Calculated properties

compound  symmetry  case  theory  softest optical mode frequency at q = 0 (negative if unstable) [1/cm]
Ba4P2O  Cmce, orthorhombic  +0.5% biaxial strain in the (001) plane  r²SCAN  -26.82